Calculated properties

HSE06 on r2SCAN geometries predicts that an In atom (bonded to 5 O at 2.07 to 2.20 Å) in amorphous In-Ga-Zn-O (In:Ga:Zn = 3:1:1) (sample 2, generated by quenching, no defect introduced) (remark: such values missed their lab check, which had only other elements; a learned potential made the glass) has a quadrupole coupling C_Q of ¹¹⁵In of 272 MHz. r2SCAN ΔSCF on HSE06 geometries gives an O atom (bonded to 2 Al at 1.84 to 1.92 Å and 1 Zr at 2.10 Å; 2.2 Å from the defect's centre; 0.4 Å into the amorphous Al2O3 from the interface) at an O vacancy (charge +2; 0.6 Å into the amorphous ZrO2 from the interface) in a stack of a-ZrO2 on a-Al2O3 (remark: atoms' shifts narrowly missed their lab check; one small model of the interface; includes a wider rearrangement of the stack; includes this model's interface dipole) a core-level O 1s binding-energy shift (relative to the mean line inside the amorphous ZrO2 without the defect) of 2.13 eV. RPBE//r2SCAN+rVV10 predicts that the etch step (*O)SiF3 + HF(g) → *OH + SiF4(g) (HF breaking the last Si-O back bond; once the site has reacted with 2 HF; the site also has a dative bond to *NH2) on amorphous Si2N2O surface bearing 1.7 NH2 groups, 3.4 OH groups and 3.4 NH groups per square nanometer (at the Si that starts bonded to F at 1.64, F at 1.64, F at 1.67, N at 1.75 and O at 1.77 Å, whose 1.77 Å bond breaks, 1.18 nm² cell) (remark: r2SCAN+rVV10 missed its lab check on barriers; a higher saddle may lie on the way; its edge-sharing tetrahedra may be unusually reactive; one patch of a glass that a learned potential made; one site of one small amorphous model; the reference surface relaxed to a lower form; the saddle covers only a later part of the step; the surface is metastable, as it has a lower form) has an activation barrier (from the adsorbed state) of 2.32 eV and a transition-state energy (relative to the separated reactants) of 1.86 eV. r2SCAN+rVV10 predicts that the band of the bend of OH bonded to three Al (the lower in wavenumber of 2 such; 7 modes per cell) on chlorinated α-Al2O3(0001), with 5.1 terminal Cl and 5.1 bridging OH per nm² (1.4 nm² per periodic cell) (remark: not checked against measurements; less sure, as it couples to atoms that were held) has an infrared intensity (per cell, field normal to the surface) of 190 km/mol. ωB97M-V//ωB97X-D3(BJ) predicts that the ionizing collision of an electron with a free WOS2 molecule producing WOS + S⁺ + 2e (remark: not checked against measurements; a ground state's spin is unsure; spin-contaminated) has a thermochemical threshold energy at 0 K of 14.90 eV. r2SCAN+rVV10 gives the reaction O-H* + HfCp(OMe)3 → O-Hf(OMe)3* + CpH (HfCp(OMe)3 = (cyclopentadienyl)trimethoxohafnium) at a full inhibitor layer of bis(dimethylamino)dimethylsilane (bound by SiMe2(NMe2)2 + H* → SiC4H12N* + C2H7N; 1.7 per nm²), less one molecule per cell, on amorphous HfO2 film surface with an areal OH density of 6.7/nm² (in-plane cell area 1.19 nm²) (remark: one patch of a glass that a learned potential made) a reacting H-C distance at the transition state of 1.34 Å, a reacting Hf-O distance at the transition state of 2.08 Å, a reacting O-H distance at the transition state of 1.33 Å, a reacting Hf-C distance at the transition state (shortest of 5) of 2.62 Å and a reacting Hf-C distance at the transition state (longest of 5) of 3.83 Å. PBE0-D3(BJ) predicts that the gas-phase reaction MoO2(acac)2 → MoO(acac)2 + O (acac: acetylacetonato) (remark: not checked against measurements; a ground state's spin is unsure) has a bond dissociation enthalpy at 298 K of 511.2 kJ/mol and a reaction entropy at 298 K and 1 bar of 141 J/(mol K). RPBE predicts that Al substituting for Si at the (011) twin boundary in C54 TiSi2 (one solute atom per 1.13 nm², with a the shortest axis and c the longest) (remark: not checked against measurements) has a segregation energy from a substitutional site in bulk TiSi2 (negative if bound) (most stable site) of 0.00 eV. HSE06 on r2SCAN geometries gives an O atom (bonded to 3 In; 3.48 Å from the defect) at an O vacancy (charge +2; the missing O was bonded to 3 In and 1 Ga; nearest metals In at 2.0 Å, In at 2.2 Å, Ga at 2.8 Å, In at 2.8 Å and In at 3.5 Å) in a-InGaZnO4 (cooling rate 270 K/ps) (remark: such values missed their lab check; a learned potential made the glass; the structure isn't a minimum in HSE06; includes a lasting rearrangement of the glass) a quadrupole coupling C_Q of ¹⁷O of 4.20 MHz. PBEsol predicts that hexagonal LuAgSi [No. 189] (DFT-r2SCAN optimised crystal structure) has a product ρλ of resistivity and mean free path (constant mean free path, along a) of 85.5 ×10⁻¹⁶ Ω m², a product ρλ of resistivity and mean free path (constant mean free path, along c) of 42.6 ×10⁻¹⁶ Ω m² and a product ρλ of resistivity and mean free path (constant mean free path, from the conductivity's mean over directions) of 64.0 ×10⁻¹⁶ Ω m². HSE06 ΔSCF on r2SCAN geometries gives a substitutional Se impurity at the N site in wurtzite AlN [No. 186] (charge +1, atom: N with 5 Al at 1.92 to 2.48 Å, 4.8 Å from the defect) (remark: such values missed their lab check) a core-level N 1s binding-energy shift (relative to the perfect crystal) of 0.72 eV. CCSD(T)//ωB97X-D3(BJ) gives gaseous Mo(CO)2(NH3) (name: amminedicarbonylmolybdenum) (remark: not checked against measurements; a ground state's spin is unsure) a vertical ionization energy of 6.78 eV, an adiabatic ionization energy of 6.45 eV, a vertical electron affinity of 0.71 eV and an adiabatic electron affinity of 0.81 eV. r2SCAN gives a substitutional Y impurity at the Ga site in monoclinic Ga2O3 (q = 0, 6-fold coordinated Ga site, host Ga–O bond lengths 1.94–2.07 Å) (remark: such values missed their lab check) an initial-state O 1s binding-energy shift from the perfect crystal (one atom 2.1 Å from the defect's centre) of -0.40 eV, an initial-state O 1s binding-energy shift from the perfect crystal (mean over 2 atoms 2.2 Å from the defect's centre) of -0.34 eV, an initial-state O 1s binding-energy shift from the perfect crystal (one atom 2.3 Å from the defect's centre, the lower in value of 2 sorts there) of -0.30 eV, an initial-state O 1s binding-energy shift from the perfect crystal (mean over 2 atoms 2.3 Å from the defect's centre, the higher in value of 2 sorts there) of -0.24 eV and an initial-state O 1s binding-energy shift from the perfect crystal (one atom 3.1 Å from the defect's centre) of 0.32 eV. optB88-vdW//rev-vdW-DF2 predicts that SiIOC(CH3)(CHC(CH3)(O))(a) → SiOC(CH3)(CHC(CH3)(O))(a) + I(a) on CoSi2 (111) with Si termination (remark: the same calculation in rev-vdW-DF2 missed its lab check) has an activation barrier from the adsorbed reactant of 0.55 eV. r2SCAN on r2SCAN+rVV10 geometries gives a surface Mo atom (bonded to O and 10 Mo, and to S of the adsorbate; 1.0 Å below the adsorbate-free surface's top heavy atom) beside intact adsorbed BuSH on Mo(110), with half a layer of O in threefold hollows (2×1) (coverage 0.89 per nm²) (remark: at best metastable, as a reacted form is lower) a Bader charge of Mo (ground state) of 0.46 e and a Bader charge of Mo (with the core hole, counting its charge) of 0.02 e. LAK on r2SCAN geometries predicts that a Zn atom (neighbours O at 1.89, 1.91 and 1.98 Å; nearest metal Ga at 2.88 Å; 1.9 Å from the defect) at an O vacancy (charge +1; the missing O was bonded to 1 In, 1 Ga and 1 Zn; nearest metals Ga at 1.7 Å, Zn at 1.9 Å, In at 2.1 Å, Zn at 3.3 Å and In at 3.4 Å) in amorphous In-Ga-Zn-O (In:Ga:Zn = 2:1:2) (remark: a learned potential made the glass; this form is never the stable one in HSE06) has a net s spin on the atom (in its PAW sphere) of 0.022 electrons, a net p spin on the atom (in its PAW sphere) of 0.040 electrons and a net d spin on the atom (in its PAW sphere) of 0.016 electrons. transition-state theory on ωB97M-V//r2SCAN+rVV10 predicts that the reaction O-H* + Hf(NO3)4 → O-Hf(NO3)3* + HNO3 on amorphous SiO2 film surface with an areal OH density of 4.1/nm² (1.45 nm² slab cell, gas phase at 10 Pa) (remark: r2SCAN+rVV10 missed its lab check on sticking probabilities; one patch of a glass that a learned potential made; the slab has a lower form) has a log10 of the net rate per site in s⁻¹, ignoring competing reactions (150 °C) of 1.8, a log10 of the net rate per site in s⁻¹, ignoring competing reactions (250 °C) of 2.0, a log10 of the net rate per site in s⁻¹, ignoring competing reactions (350 °C) of 1.3 and a log10 of the net rate per site in s⁻¹, ignoring competing reactions (450 °C) of 0.9. ωB97M-V//ωB97X-D3(BJ) predicts that gaseous TaCl3(OSiH3) (name: trichloro(siloxo)tantalum) (remark: not checked against measurements) has an adiabatic ionization energy of 6.60 eV. CCSD(T)//ωB97X-D3(BJ) predicts that the gas-phase ion-pair dissociation e⁻ + CF3CH2 → CF3CH⁺ (rearranged) + H⁻ + e⁻ (parent molecule: 2,2,2-trifluoroethyl radical) (remark: not checked against measurements) has a thermochemical threshold energy at 0 K of 11.86 eV. r2SCAN+rVV10 gives an N vacancy near the interface of h-BN on monolayer MoS2 (1.8 Å into the h-BN from interface 1, total charge +2, reaction: H in the N vacancy → the vacancy + H on a nearby anion) (remark: one path at one site in one model; more than one step, with one saddle converged; not checked against measurements) a forward barrier of 1.38 eV and a reverse barrier of 0.67 eV. r2SCAN predicts that an O atom (bonded to 1 In and 2 Ga; 2.90 Å from the defect) at an O vacancy (charge 0; the missing O was bonded to 2 In and 2 Ga; nearest metals Ga at 1.8 Å, In at 1.8 Å, Ga at 2.2 Å, In at 2.8 Å and Ga at 3.5 Å) in In-Ga-O in the amorphous phase (In:Ga at. ratio 1:2) (remark: such values missed their lab check; a learned potential made the glass; includes a lasting rearrangement of the glass) has a quadrupole coupling C_Q of ¹⁷O of 5.28 MHz and a field-gradient asymmetry η of 0.30. rev-vdW-DF2 predicts that cyclic CCHCHCHCHCH adsorbed on the Si-terminated (10-11) surface of hexagonal MoSi2 (remark: this method missed its lab check) has a formation energy (against CH4(g) and H2(g)) of 6.05 eV. scalar-relativistic r2SCAN predicts that a two-atom system of uncharged He and O in free space (lowest-energy electronic solution found, vs. two non-interacting atoms) (remark: not checked against measurements) has an interaction energy (2 Å apart) of 0.129 eV, an interaction energy (2.2 Å apart) of 0.054 eV and an interaction energy (2.4 Å apart) of 0.022 eV. HSE06 on r2SCAN geometries gives an O atom (bonded to 2 In and 1 Zn; to 2 In and 2 Zn without the defect; 2.84 Å from the defect) at interstitial H (charge -1; as H on metal; nearest metals Zn at 1.7 Å, Zn at 1.8 Å, Zn at 2.7 Å, Zn at 3.1 Å and Zn at 3.2 Å) in amorphous In-Ga-Zn-O (In:Ga:Zn = 5:1:6) (remark: such values missed their lab check; a learned potential made the glass; usually not the lowest form at this charge; the sign means little, as η is near 1) a quadrupole coupling C_Q of ¹⁷O of 3.91 MHz. transition-state theory on rev-vdW-DF2//r2SCAN+rVV10 (no better than guessing on published processes) predicts that the initial uptake of tricarbonyl(1,3-cyclohexadiene)ruthenium after the inhibitor butanethiol (100 Pa; a full layer wherever it stays) on uncovered TiN(100) vs. amorphous Si3N4 functionalized with NH2 at 4.3/nm² and NH at 4.3/nm² (precursor gas at 10 Pa) (remark: this method missed its lab check on sticking probabilities; first steps on ideal surfaces, not a film's selectivity; one patch of a glass that a learned potential made; the slab has a lower form; this approach missed its lab check on selectivity; uptake on TiN(100) is rough) has a log10 of the uptake rate on TiN(100) over that on Si3N4 (150 °C) of -52.0, a log10 of the uptake rate on TiN(100) over that on Si3N4 (250 °C) of -42.3 and a log10 of the uptake rate on TiN(100) over that on Si3N4 (350 °C) of -35.7. r2SCAN+rVV10 gives the Ru monomer on Cu(111) with a quarter of the first-layer atoms replaced by Ir (remark: this method missed its lab check on metal adatoms; the added element's arrangement is assumed) an adsorption energy from the free atom (negative if bound) of -4.129 eV. ωB97M-V//PBE0-D3(BJ) gives the gas-phase reaction Hf(OEt)4 + NH3 → Hf(NH2)(OEt)3 + EtOH (remark: not checked against measurements; the saddle lies below the separated products; the barrier from the reactants' complex may be much higher) an activation enthalpy at 298 K (one step, from separated reactants) of 35.8 kJ/mol, a Gibbs energy of activation at 298 K and 1 bar (one step, from separated reactants) of 91 kJ/mol, a Gibbs energy of activation at 500 K and 1 bar (one step, from separated reactants) of 127 kJ/mol and a Gibbs energy of activation at 700 K and 1 bar (one step, from separated reactants) of 163 kJ/mol. r2SCAN predicts that a silicon dangling bond with two O back-bonds and one Si back-bond near the SiO2/Si(111) interface (1.4 Å into the amorphous SiO2 from interface 1, total charge +1, reaction: Si-H + H on an anion → bare Si + H2) (remark: one path at one site in one model; the same calculation in HSE06 missed its lab check) has a reverse barrier of 0.51 eV. r2SCAN+rVV10 predicts that cerium-doped tetragonal ZrO2 (P42/nmc) at 12.5% cation substitution, dopants stacked in consecutive adjacent cation planes normal to the polar structure's c axis (Zr28Ce4O64 periodic cell, no epitaxial constraint, relaxed lattice) has an effective coordination number of Ce of 7.8, a mean bond length of Ce of 2.304 Å, an effective coordination number of Zr of 6.6, a mean bond length of Zr of 2.157 Å, an effective coordination number of O of 3.4 and a mean bond length of O of 2.175 Å. PBE0-D3(BJ)//ωB97X-D3(BJ) gives the gas-phase formation of In(C2H5)Cl2 and Zn(C2H5)Cl from InCl3 and Zn(C2H5)2 via ligand exchange (remark: not checked against measurements) a reaction enthalpy at 298 K of -68.2 kJ/mol. r2SCAN+rVV10 gives Ca-doped m-ZrO2 (P21/c), 3.12 cat% Ca, with 1.56% compensating O vacancies (epitaxially strained to the (111) plane of the polar phase at +2% biaxial strain, in its own lowest-energy orientation, single Zr31CaO63 SQS) an effective coordination number of Ca of 5.9, a mean bond length of Ca of 2.282 Å, an effective coordination number of Zr of 6.6, a mean bond length of Zr of 2.138 Å, an effective coordination number of O of 3.4 and a mean bond length of O of 2.137 Å. r2SCAN with HSE06 band edges gives interstitial Cr in ferroelectric LiNbO3 [R3c] (in the growth that favours it most, with chemical potentials relative to the elements of -0.8 eV for Cr) (remark: a lower state may be missing; not checked against measurements) a formation energy with Fermi level at valence band top (charge +2) of -6.33 eV.